## NiCu2Zn5 (I4/mmm)
r2SCAN results
free-carrier plasma frequency: 7.89 eV
vF,rms: 10.1 ×10⁵ m/s
ρ0λ product: 8.19 ×10⁻¹⁶ Ω m²
lowest free-carrier plasma energy: 7.53 eV
largest principal value of ωp: 8.07 eV
figure of merit ρλ along the optimal transport axis: 8.03 ×10⁻¹⁶ Ω m²

## NbS3-HP (P21/m)
r2SCAN+rVV10 results
free-carrier plasma frequency: 1.92 eV
vF,rms: 4.84 ×10⁵ m/s
ρ0λ product: 64.3 ×10⁻¹⁶ Ω m²
lowest free-carrier plasma energy: 0.18 eV
largest principal value of ωp: 3.28 eV
figure of merit ρλ along the optimal transport axis: 22.1 ×10⁻¹⁶ Ω m²

## orthorhombic Ag5F (Cmmm, No. 65)
r2SCAN results
free-carrier plasma frequency: 6.06 eV
vF,rms: 9.96 ×10⁵ m/s
ρ0λ product: 13.9 ×10⁻¹⁶ Ω m²
lowest free-carrier plasma energy: 4.98 eV
largest principal value of ωp: 7.16 eV
figure of merit ρλ along the optimal transport axis: 9.49 ×10⁻¹⁶ Ω m²

## triclinic Cu7GaZn4 (P-1, No. 2)
r2SCAN results
free-carrier plasma frequency: 7.55 eV
vF,rms: 10.1 ×10⁵ m/s
ρ0λ product: 9.23 ×10⁻¹⁶ Ω m²
lowest free-carrier plasma energy: 6.95 eV
largest principal value of ωp: 8.16 eV
figure of merit ρλ along the optimal transport axis: 8.26 ×10⁻¹⁶ Ω m²

## orthorhombic BrCs2Hg (Cmcm, No. 63)
r2SCAN+rVV10 results
free-carrier plasma frequency: 2.23 eV
vF,rms: 4.37 ×10⁵ m/s
ρ0λ product: 49.2 ×10⁻¹⁶ Ω m²
lowest free-carrier plasma energy: 0.42 eV
largest principal value of ωp: 3.19 eV
figure of merit ρλ along the optimal transport axis: 26.7 ×10⁻¹⁶ Ω m²

## monoclinic Ag8GaMg2 (C2/m, No. 12)
r2SCAN results
free-carrier plasma frequency: 6.94 eV
vF,rms: 11.0 ×10⁵ m/s
ρ0λ product: 11.7 ×10⁻¹⁶ Ω m²
lowest free-carrier plasma energy: 6.59 eV
largest principal value of ωp: 7.14 eV
figure of merit ρλ along the optimal transport axis: 11.0 ×10⁻¹⁶ Ω m²

## tetragonal As2MnO2Ra2Zn2 (I4/mmm, No. 139)
r2SCAN results
free-carrier plasma frequency: 1.70 eV
vF,rms: 6.87 ×10⁵ m/s
ρ0λ product: 119 ×10⁻¹⁶ Ω m²
lowest free-carrier plasma energy: 0.15 eV
largest principal value of ωp: 2.08 eV
figure of merit ρλ along the optimal transport axis: 79.5 ×10⁻¹⁶ Ω m²

## CuNb2Te4 (Pm)
r2SCAN results
free-carrier plasma frequency: 2.13 eV
vF,rms: 3.11 ×10⁵ m/s
ρ0λ product: 37.0 ×10⁻¹⁶ Ω m²
lowest free-carrier plasma energy: 1.24 eV
largest principal value of ωp: 2.98 eV
figure of merit ρλ along the optimal transport axis: 20.9 ×10⁻¹⁶ Ω m²

## Mg2Pd5Au (I4/mmm)
r2SCAN results
free-carrier plasma frequency: 5.17 eV
vF,rms: 4.30 ×10⁵ m/s
ρ0λ product: 9.76 ×10⁻¹⁶ Ω m²
lowest free-carrier plasma energy: 5.09 eV
largest principal value of ωp: 5.31 eV
figure of merit ρλ along the optimal transport axis: 9.70 ×10⁻¹⁶ Ω m²

## rhombohedral Au2Ba6PPt (R3, No. 146)
r2SCAN results
free-carrier plasma frequency: 1.40 eV
vF,rms: 1.80 ×10⁵ m/s
ρ0λ product: 49.3 ×10⁻¹⁶ Ω m²
lowest free-carrier plasma energy: 1.24 eV
largest principal value of ωp: 1.66 eV
figure of merit ρλ along the optimal transport axis: 38.0 ×10⁻¹⁶ Ω m²

## monoclinic As4Fe2Hf3Pd2 (Pm, No. 6)
r2SCAN results
free-carrier plasma frequency: 1.31 eV
vF,rms: 2.82 ×10⁵ m/s
ρ0λ product: 84.8 ×10⁻¹⁶ Ω m²
lowest free-carrier plasma energy: 0.84 eV
largest principal value of ωp: 1.57 eV
figure of merit ρλ along the optimal transport axis: 59.7 ×10⁻¹⁶ Ω m²

## orthorhombic AlCa (Pbcm, No. 57)
r2SCAN results
free-carrier plasma frequency: 2.53 eV
vF,rms: 3.03 ×10⁵ m/s
ρ0λ product: 26.0 ×10⁻¹⁶ Ω m²
lowest free-carrier plasma energy: 2.02 eV
largest principal value of ωp: 2.78 eV
figure of merit ρλ along the optimal transport axis: 22.5 ×10⁻¹⁶ Ω m²

## tetragonal GaRh2Sc3 (P4/mmm, No. 123)
r2SCAN results
free-carrier plasma frequency: 4.24 eV
vF,rms: 5.43 ×10⁵ m/s
ρ0λ product: 15.6 ×10⁻¹⁶ Ω m²
lowest free-carrier plasma energy: 3.90 eV
largest principal value of ωp: 4.40 eV
figure of merit ρλ along the optimal transport axis: 14.1 ×10⁻¹⁶ Ω m²

## monoclinic Pd4Ti3Zn2 (C2/m, No. 12)
r2SCAN results
free-carrier plasma frequency: 2.47 eV
vF,rms: 2.59 ×10⁵ m/s
ρ0λ product: 23.1 ×10⁻¹⁶ Ω m²
lowest free-carrier plasma energy: 2.20 eV
largest principal value of ωp: 2.71 eV
figure of merit ρλ along the optimal transport axis: 19.2 ×10⁻¹⁶ Ω m²

## monoclinic Au9BaZn3 (C2/m, No. 12)
r2SCAN results
free-carrier plasma frequency: 5.16 eV
vF,rms: 8.27 ×10⁵ m/s
ρ0λ product: 16.0 ×10⁻¹⁶ Ω m²
lowest free-carrier plasma energy: 4.90 eV
largest principal value of ωp: 5.29 eV
figure of merit ρλ along the optimal transport axis: 15.3 ×10⁻¹⁶ Ω m²

## tetragonal La4RhZn3 (P4/mmm, No. 123)
r2SCAN results
free-carrier plasma frequency: 3.52 eV
vF,rms: 3.51 ×10⁵ m/s
ρ0λ product: 15.2 ×10⁻¹⁶ Ω m²
lowest free-carrier plasma energy: 2.86 eV
largest principal value of ωp: 3.80 eV
figure of merit ρλ along the optimal transport axis: 13.1 ×10⁻¹⁶ Ω m²